Computed values

Formula, Case, Functional, Remark, Result
"Cl-doped amorphous In-Zn-O (one Cl_O, In:Zn = 1:5)", "site: O, original coordination: 4 Zn (1.94, 1.94, 2.03, 2.14 Å)", DFT-r2SCAN, a learned potential made the glass; not checked against measurements; one site in one model, "ΔE for filling V_O with ½Cl2 (q = 0 → +1, EF = E_CBM, negative if favorable) -2.84 eV; ΔE for filling V_O with ½Cl2 (q = +2 → +1, EF = E_CBM, negative if favorable) -1.74 eV"
"F-doped amorphous Ga-Zn-O (one F_O, Ga:Zn = 1:1)", at an O position whose bonds measured 1.84 and 1.86 Å to Ga and 1.94 Å to Zn before the defect was introduced, DFT-HSE06, a learned potential made the glass; not checked against measurements; one site in one model, "ΔE for filling V_O with ½F2 (q = 0 → +1, EF = E_CBM, negative if favorable) -3.37 eV; ΔE for filling V_O with ½F2 (q = +2 → +1, EF = E_CBM, negative if favorable) -4.53 eV"
N_O in amorphous In-Ga-Zn-O (In:Ga:Zn = 1:1:2), at an O position whose bonds measured 1.86 and 1.88 Å to Ga and 1.99 Å to Zn before the defect was introduced, DD-PBE0, "a learned potential made the glass; not checked against measurements, and a related check on crystals missed; one site in one model", "ΔE for filling V_O with ½N2 (q = 0 → -1, EF = E_CBM, negative if favorable) -0.42 eV; ΔE for filling V_O with ½N2 (q = +2 → -1, EF = E_CBM, negative if favorable) -1.95 eV"
Cl_O in amorphous In-Ga-Zn-O (In:Ga:Zn = 3:1:1), "O site originally coordinated by Ga (1.87 Å) and three In (2.18, 2.25 and 2.30 Å)", DFT-HSE06, a learned potential made the glass; not checked against measurements; one site in one model, "ΔE for filling V_O with ½Cl2 (q = 0 → +1, EF = E_CBM, negative if favorable) -1.16 eV; ΔE for filling V_O with ½Cl2 (q = +2 → +1, EF = E_CBM, negative if favorable) -1.33 eV"
substitutional F at the O site in amorphous Ga2O3, "at an O site with original Ga–O bond lengths of 1.79, 1.86 and 1.98 Å", HISS, a learned potential made the glass; not checked against measurements; one site in one model, "ΔE for filling V_O with ½F2 (q = 0 → +1, EF = E_CBM, negative if favorable) -3.22 eV; ΔE for filling V_O with ½F2 (q = +2 → +1, EF = E_CBM, negative if favorable) -6.52 eV"
F on O's site in amorphous In2O3, "at an O site originally bonded to In at 2.09 Å, In at 2.14 Å, In at 2.17 Å", HSE06 (relaxed in HSE06), a learned potential made the glass; not checked against measurements; one site in one model, "ΔE for filling V_O with ½F2 (q = +2 → +1, EF = E_CBM, negative if favorable) -3.16 eV"
"F-doped amorphous Ga-Zn-O (one F_O, Ga:Zn = 2:1)", "at an O site with original Ga–O bond lengths of 1.89, 1.93 and 1.96 Å", HISS, a learned potential made the glass; not checked against measurements; one site in one model, "ΔE for filling V_O with ½F2 (q = 0 → +1, EF = E_CBM, negative if favorable) -4.74 eV; ΔE for filling V_O with ½F2 (q = +2 → +1, EF = E_CBM, negative if favorable) -5.14 eV"
F occupying the oxygen site in underdense a-InGaZnO4 (ρ = 5.24 g cm⁻³), "oxygen position formerly bound to gallium (1.91 Å), zinc (1.95 Å) and indium (2.17 Å)", DFT-r2SCAN, a learned potential made the glass; not checked against measurements; one site in one model, "ΔE for filling V_O with ½F2 (q = 0 → +1, EF = E_CBM, negative if favorable) -4.52 eV; ΔE for filling V_O with ½F2 (q = +2 → +1, EF = E_CBM, negative if favorable) -5.05 eV"
F_O in amorphous In-Ga-Zn-O (In:Ga:Zn = 3:1:2), "site: O, original bond lengths: O–Zn 1.96 and 2.05 Å, O–In 2.11 and 2.31 Å", DFT-r2SCAN, a learned potential made the glass; not checked against measurements; one site in one model, "ΔE for filling V_O with ½F2 (q = 0 → +1, EF = E_CBM, negative if favorable) -5.26 eV; ΔE for filling V_O with ½F2 (q = +2 → +1, EF = E_CBM, negative if favorable) -4.25 eV"
F_O in amorphous In-Ga-Zn-O (In:Ga:Zn = 3:2:1), "O position, pre-defect bond distances (Å): 1.88 (Ga), 1.98 (Zn), 2.36 (In), 2.58 (In)", HISS, a learned potential made the glass; not checked against measurements; one site in one model, "ΔE for filling V_O with ½F2 (q = 0 → +1, EF = E_CBM, negative if favorable) -5.00 eV; ΔE for filling V_O with ½F2 (q = +2 → +1, EF = E_CBM, negative if favorable) -5.57 eV"
"N-doped amorphous In-Ga-O (one N_O, In:Ga = 2:1)", "site: O, original coordination: 4 In (2.12, 2.15, 2.24, 2.26 Å)", HSE06 (relaxed in HSE06), "a learned potential made the glass; not checked against measurements, and a related check on crystals missed; one site in one model", "ΔE for filling V_O with ½N2 (q = 0 → -1, EF = E_CBM, negative if favorable) 0.22 eV; ΔE for filling V_O with ½N2 (q = +2 → -1, EF = E_CBM, negative if favorable) 0.29 eV"
N on O's site in amorphous In-Zn oxide (In:Zn = 1:2), "at an O site originally bonded to Zn at 1.86 Å, Zn at 1.90 Å, Zn at 1.90 Å", DD-PBE0, "a learned potential made the glass; not checked against measurements, and a related check on crystals missed; one site in one model", "ΔE for filling V_O with ½N2 (q = 0 → -1, EF = E_CBM, negative if favorable) 1.06 eV; ΔE for filling V_O with ½N2 (q = +2 → -1, EF = E_CBM, negative if favorable) 0.04 eV"